Calculated properties

CrTiSiC3 in P3m1 (on the lattice of WTiSiC3) was studied in PBEsol, where its lowest optical phonon at the zone centre (negative if imaginary) equals 87.54 cm⁻¹.
Within r2SCAN, D022 NbPd₃ (+1.8% shear strain between [110] and [001]) is found to have a lowest optical phonon at the zone centre (negative if imaginary) of 145.3 cm⁻¹.
Within PET-MAD-S 1.6 (machine-learned potential), tetragonal Au₂AlBSe₄ in I4̄, no. 82 is found to have a lowest optical phonon at the zone centre (negative if imaginary) of -35.70 cm⁻¹.
Within HSE06, Ni2CuGa in P4/mmm is found to have a lowest optical phonon at the zone centre (negative if imaginary) of 147.5 cm⁻¹.
Within r2SCAN, WAlO4 in Cmmm (-3% uniaxial strain along [001]) is found to have a lowest optical phonon at the zone centre (negative if imaginary) of 152.8 cm⁻¹.
Within HSE06, monoclinic Gd₂Si₂O₇ in C2/m, no. 12 (-0.75% biaxial strain in the (100) plane) is found to have a lowest optical phonon at the zone centre (negative if imaginary) of 76.87 cm⁻¹.
trigonal FrK₂F₃ in P3̄m1, no. 164 (-1.2% uniaxial strain along [0001]) was studied in PET-MAD-S 1.6 (machine-learned potential), where its lowest optical phonon at the zone centre (negative if imaginary) equals 46.18 cm⁻¹.
monoclinic In₂Ga₃As₄Sb in Cm, no. 8 was studied in PBEsol, where its lowest optical phonon at the zone centre (negative if imaginary) equals 46.78 cm⁻¹.
Within r2SCAN, monoclinic Al₃P₂Sb in Cm, no. 8 (on the lattice of Ga3P2Sb) is found to have a lowest optical phonon at the zone centre (negative if imaginary) of 60.55 cm⁻¹.
cubic MgPdCuGa in F4̄3m, no. 216 was studied in BLYP, where its lowest optical phonon at the zone centre (negative if imaginary) equals 91.60 cm⁻¹.
Within r2SCAN+rVV10, Sr3Bi2Se6 in R-3m is found to have a lowest optical phonon at the zone centre (negative if imaginary) of 23.11 cm⁻¹.
cubic Ni₂AuAg in Fm3̄m, no. 225 (on the lattice of Ni2AuSn) was studied in HSE06 (remark: doubtful: the run may have ended in a false, metastable or unconverged electronic or spin state), where its lowest optical phonon at the zone centre (negative if imaginary) equals 153.9 cm⁻¹.
monoclinic In₂GaAsPSb in Cm, no. 8 was studied in PET-MAD-S 1.6 (machine-learned potential), where its lowest optical phonon at the zone centre (negative if imaginary) equals 55.03 cm⁻¹.
Within r2SCAN, tetragonal Cs₂SeCl₄Br₂ in I4/mmm, no. 139 (+3% biaxial strain in the (001) plane, other dimensions held) is found to have a lowest optical phonon at the zone centre (negative if imaginary) of 35.61 cm⁻¹, a mean electronic relative permittivity of 3.265, a long-wavelength refractive index (mean over directions) of 1.807 and a birefringence (extraordinary less ordinary index) of 0.095.
Within PBEsol, 6H-ZnS in P6₃mc, no. 186 (at 3 GPa) is found to have a lowest optical phonon at the zone centre (negative if imaginary) of 40.95 cm⁻¹, a mean electronic relative permittivity of 6.077, a long-wavelength refractive index (mean over directions) of 2.465 and a birefringence (extraordinary less ordinary index) of 0.011. In the lab, ZnS (phase not stated) at ambient pressure shows a refractive index of 2.368 (single crystal, at 589.3 nm, 300 K). In the lab, ZnS (wurtzite, P63mc) at ambient pressure shows a size of the birefringence of 0.02. In the lab, ZnS (zinc blende, F-43m) at ambient pressure shows an electronic permittivity of 5.1.
Within PET-OMAD-S (machine-learned potential), FeB-type HfSi in Pnma (at 7.5 GPa) is found to have a lowest optical phonon at the zone centre (negative if imaginary) of 114.9 cm⁻¹.